Calculated properties

Compound & Symmetry & System & Method & Classical barrier height E$_{b}$ for radiationless electron capture at defect charge -1 [eV] \\
\hline
3R-MoS$_{2}$ & R3m & substitutional silicon impurity at the molybdenum site (SiMo) & DD-RSH-CAM & 1.06 \\